Calculated properties

r²SCAN+rVV10 gives monoclinic WMoO₄ (space group Cm) (P = 4 GPa) (remark: doubtful) a m_e* of 0.64 m_0.